At the r²SCAN+U level, orthorhombic KWF6 [Immm, orthorhombic] shows a formation energy per atom of -2.9 eV atom⁻¹. Measurements on KWF6 (phase not stated) find a formation enthalpy of -2224 kJ/mol (single crystal).

According to r2SCAN, monoclinic LuAm2TaO6 [P21/c, monoclinic] has a formation energy per atom of -3.3 eV atom⁻¹.